First-principles data

compound	symmetry	case	theory	remark	substitution energy [eV]
In2Ga2Al3N7	No. 8	Ge replacing Al (GeAl) (site 3 of 3), on 1 of 6 sublattice sites	PET-OMat-S (machine-learned potential)	-	3.00
RuIrCu2Al8	No. 89	Ag replacing Cu (AgCu) (next to 8 Al and 2 Ru), on 1 of 8 sublattice sites	AM05	doubtful: it includes the strain energy of another functional's geometry	0.88